Computed values

crystal	system	functional	remark	log10(reaction probability per collision from the gas) at 300 °C, site blocking by the layer ignored
the reaction Si2H6* → 2 SiH3* on Mo(110) precovered with 1.7 (CH3)3CN per nm²	1.75 nm² cell	harmonic transition-state theory on r2SCAN+rVV10//rev-vdW-DF2	the same calculation in rev-vdW-DF2 missed its lab check on clean surfaces' barriers; the path may rise further; only an estimate, as no saddle converged; further bonds break past the saddle	-5.2